bare Ir(111) slab, I atom (bonded to 3 Ir of the surface; one of 2 alike) of reacted TiI4 (split into I2Ti (on Ir) and 2 × I (on Ir)), adsorbed at a surface density of 0.98 × 10¹⁴ per cm² by r2SCAN+rVV10 (remark: other products may be lower) -> distance from I to the nearest surface Ir atom 2.72 Å, max. I-Ir bond length (adsorbate-substrate) 2.75 Å, height h above the top non-H atom of the adsorbate-free slab 2.3 Å